Formula	Symmetry	Case	Theory	Calculated band gap [eV]
Hf₃Zr₃GeSi₂	No. 189	on the lattice of Hf3Ti3GeSi2	DFT-r2SCAN	0.00
ordered Hf₀.₂₅Ti₀.₇₅O₂	No. 71	+1.6% uniaxial strain along [100]	AM05	1.94
ScVTa2O8	P2	+3% biaxial strain in the (001) plane	DFT-HSE06	2.98
ordered Sc₂S₀.₅Te₂.₅	No. 12	-	DFT-HSE06	0.00
BaV3O8	P21/m	-	DFT-HSE06	2.77
C₈H₆F₃NO	No. 2	at 1.5 GPa	HSE06+D3(BJ)	4.44
Ni2N	P42/mnm	-	DFT-HSE06	0.00
In₅AlN₆	No. 6	-	DFT-PBEsol	0.00
C₁₀H₁₀F₄N₂Zn	No. 14	-	rVV10	2.61
MgSiB₄	No. 191	on the lattice of MgAlB4	mBEEF	0.00
CrV₂CN₂	No. 69	+1% biaxial strain in the (001) plane	DFT-PBEsol	0.00
InAl₇As₇Sb	No. 8	-	mBJ	1.82